Computed values

## La2PdCu3 (Imm2)
r²SCAN results
heat of formation: -0.4 eV/atom

## trirutile Cr2TeO6
r2SCAN+U results
G: 117 GPa
Young modulus: 299 GPa

## tetragonal rutile SnO2
r2SCAN, harmonic results
ω_max (r2SCAN): 764 1/cm
lowest phonon frequency at cell-doubling wave vectors from r2SCAN (negative values denote imaginary modes): 83 1/cm
edge wavenumber ratio ν_high/ν_low for the first gap in the r2SCAN lattice vibration spectrum (1 in the absence of a gap): 1.2
volumetric heat capacity at 298 K in the harmonic approximation (r2SCAN): 2.528 MJ/(m³·K)

## Hg4ZnS5 (R3m)
r2SCAN, from the elastic constants results
polycrystalline P-wave velocity VP: 3.46 km s⁻¹
shear-wave speed in the polycrystal: 1.54 km s⁻¹
Debye temperature θD calculated from elastic constants: 176 K

## YSc2O4 (Cmcm)
r²SCAN results
ρ(300 K): 57 μΩ·cm

## chalcopyrite ZnGeAs2, wavelength: 940, thickness: 600, diameter: 5, bias: 1.2, gap: HSE06, bands: hse06, shift: 0.1
AMSET (on HSE06's bands) results
remark: with an input set by hand
electron drift mobility in the photodiode: 10317.6 cm²/Vs
hole mobility in the photodiode: 685.9 cm²/Vs

## Hf2CuGe4 (Cmcm), (131) face
r²SCAN results
electron work function: 4.4 eV

## Ca2TiSnO6 (P21/c), temperature: 300
r²SCAN results
phonon thermal conductivity κph in the direction where it is highest, from the Boltzmann equation with r2SCAN at 300 K: 6.14 W m⁻¹ K⁻¹
average LTC at 300 K excluding isotope scattering, from r2SCAN Boltzmann transport calculations: 5.81 W m⁻¹ K⁻¹
proportion of heat-carrying phonon scattering due to four-phonon interactions in an r2SCAN BTE calculation at 300 K: 7.9 %
mean free path above which phonons carry half of the heat at 300 K (Boltzmann transport, r²SCAN): 31.8 nm
κL along a at 300 K (BTE, r2SCAN): 5.72 W m⁻¹ K⁻¹
lattice contribution to the thermal conductivity along b at 300 K (Boltzmann transport, r2SCAN meta-GGA): 5.55 W m⁻¹ K⁻¹

## Y2AlGe3 (Pnma), (103) face
r²SCAN results
surface energy: 0.9 J/m2

## Ti6O (P-31c), (2-1-12) face
r²SCAN results
electron work function: 4.0 eV

## Sc2MoO6 (P321)
r²SCAN results
magnetic moment: 0.0 μ_B/atom

## Bi3NbO7 (P-1)
r2SCAN+rVV10 results
heat of formation: -1.9 eV/atom